Calculated properties

- β-Si3N4(10-10) (clean starting surface, H(ads) surface density 13.6 nm⁻²), in-plane supercell area: 1.32 nm2: r²SCAN+rVV10 (remark: a rebuilt layer, which a real surface needn't reach) vacuum potential energy step change from the unmodified surface, relative to the deep-slab potential -1.71 eV
- Si0.5Ge0.5(100)-(2×1), with one H on each dimer atom, C atom (in C2H5Zn; bonded to 3 H and C) of the adsorbed product of the step Si-H* + ZnEt2 → Si-ZnEt* + C2H6, coverage 0.82 per nm²: r²SCAN ΔSCF on r²SCAN+rVV10 geometries (remark: its lab check passed, but had no case like this; one random arrangement of the alloy; the product may have lower forms) BE(C 1s) relative to E_vac of the surface prior to adsorption (single-line experimental calibration) 289.24 eV
- pristine Co(0001) surface, reaction W(CO)6 → W(CO)5* + CO* (dissociative adsorption), 0.84 nm² simulation cell: r²SCAN+rVV10 d(W–C) at the TS (bond cleaved) 2.07 Å, lower limit of the transition-state imaginary frequency 50 cm^-1
- initially bare Si(111), with adatoms and rest atoms (2×2), after adsorbing 19.5 F per nm², 1.53 nm² cell: r²SCAN+rVV10 (remark: a rebuilt layer, which a real surface needn't reach) mean Bader charge on the unmodified surface, lifted Si bonded to 3 added F 0.28 e, average length of the intact Si–Si back bonds before surface modification, for a lifted surface Si that binds 3 added F 2.403 Å, post-modification mean bond distance of intact back bonds to Si for lifted surface Si coordinated by 3 added F 2.317 Å